Simulation summary

When Er10ZrCoNi7Bi11 (space group P1) is calculated with r2SCAN+rVV10, the shear modulus G is 52 GPa. When Mg₂Cd₁₅Al₂Si₆O₃₂ (space group P-1) is calculated with DFT-r2SCAN, the shear modulus G is 38 GPa and the E is 104 GPa. We ran DFT-r2SCAN on RbZr₄O₂N₃ (space group R-3m) and found that its shear modulus G is 99 GPa and its E is 247 GPa. When Rb₂Sr₂GeNb₂O₁₀ (space group I4/mmm) is calculated with DFT-r2SCAN, the shear modulus G is 57 GPa and the E is 143 GPa.